DFT results

PBEsol predicts that the (110) surface of Ir3Se2Te4 (C2/m) (11.6 Å film) has a density of states within about 0.2 eV of the Fermi energy of 0.405 states/eV per atom.
LDA gives Y5RhAu4 (P4/mmm) a density of states within about 0.2 eV of the Fermi energy of 0.642 states/eV per atom.
HSE06 gives a (1 0 0)-oriented SrLa7 surface (Immm) (9.2 Å film) a density of states within about 0.2 eV of the Fermi energy of 1.227 states/eV per atom.
rVV10 gives a two-dimensional crystal of TaW2S3Se3 (Cm) (2 layers) a density of states within about 0.2 eV of the Fermi energy of 0.371 states/eV per atom.
WC gives a (100)-cut slab of Zr2Sn (about 8 Å thick, with Ge for the outermost Sn) a density of states within about 0.2 eV of the Fermi energy of 1.166 states/eV per atom.
rev-vdW-DF2 gives TiPtGe2 (Pmc21) a density of states within about 0.2 eV of the Fermi energy of 0.574 states/eV per atom.
r2SCAN gives a (0 1 0)-oriented La6CO5 surface (C2/m) (10.9 Å film) a density of states within about 0.2 eV of the Fermi energy of 0.606 states/eV per atom.
PBEsol gives Mg2RhSi (P63/mmc) a density of states within about 0.2 eV of the Fermi energy of 0.226 states/eV per atom, a G_Hill of 67.59 GPa, a Young's modulus (Voigt–Reuss–Hill average) of 165.8 GPa, a second-order elastic constant C11 of 236.6 GPa, a second-order elastic constant C12 of 98.40 GPa and a second-order elastic constant C13 of 43.83 GPa.
r2SCAN gives a (0 0 1)-oriented CrCoP surface (Pnma) (13.1 Å film) (remark: doubtful) a density of states within about 0.2 eV of the Fermi energy of 0.764 states/eV per atom, a near-EF spin polarization of 20.31 % and a max. atomic spin moment ms of 3.499 μB.
r2SCAN gives a (0 0 1)-oriented ScMnGe surface (I4/mmm) (13.4 Å film) a density of states within about 0.2 eV of the Fermi energy of 0.858 states/eV per atom, a near-EF spin polarization of -42.90 % and a max. atomic spin moment ms of 3.637 μB.
PBEsol predicts that the (110) surface of Li2CdTl (F-43m) (4.8 Å film) has a density of states within about 0.2 eV of the Fermi energy of 0.375 states/eV per atom.
vdW-DF3-opt1 gives a (1 0 1)-oriented InGa2Te4 surface (I-42m) (16.3 Å film) a density of states within about 0.2 eV of the Fermi energy of 0.422 states/eV per atom.